Task: estimate the r2SCAN+rVV10 result for tetragonal ZrO$_2$ in P42/nmc with Sc at 6.25% of the cation sites, compensating O vacancies at 1.56% and non-compensating O vacancies at 3.12% of the O sites (σ = 0, single SQS configuration, Zr$_{30}$Sc$_2$O$_{61}$).
Answer: mean bond length around Sc 2.148 Å and mean bond length around O 2.155 Å